Computed values

## the reaction Ru(dmbd)(CO)3* → Ru(CO)3* + dmbd* on Ru(10-15) precovered with 5.9 NH per nm², 1.69 nm² cell, dmbd: 2,3-dimethylbutadiene
r²SCAN+rVV10//rev-vdW-DF2 results
remark: the same calculation in rev-vdW-DF2 missed its lab check on clean surfaces' barriers; the layer rearranges into a higher form than its reference, and a lower one may exist; the search may have missed a lower arrangement of the layer; the clean surface was searched harder than the layer
transition-state energy relative to that on the clean surface, both referenced to the gas phase: 2.32 eV